Computed values

Within r²SCAN, Al diffusion along the Σ13 (320)[001] symmetric tilt grain boundary in fcc Cu (remark: this method missed its lab check) is found to have a segregation energy from its most stable site in bulk Cu (negative if bound) of -0.20 eV.

Cl diffusion along the coincidence interface of Cu(111) with C-terminated 3C-SiC(-1-1-1) (matched at 13:9 surface cells, rotated by 13.9°, SiC strained by -1.4% and -1.4%) was studied in PBEsol (remark: the same calculation in r2SCAN missed its lab check; an idealized interface), where its segregation energy from its most stable site in bulk Cu (negative if bound) equals -0.75 eV.